DFT results

## Al2NP (P3m1), at 3 GPa
HSEsol results
computed E_g^dir: 0.202 eV

## In2GaN3 (P-3m1, trigonal)
GW (G0W0 from PBEsol) results
computed E_g^dir: 1.546 eV

## GeSc2Se2Te2 (I-4m2, tetragonal), under biaxial strain of -2% in the (001) plane
mBJ results
computed E_g^dir: 0.862 eV

## PbSnCl4 (C2/m, monoclinic)
rev-vdW-DF2 results
computed E_g^dir: 2.697 eV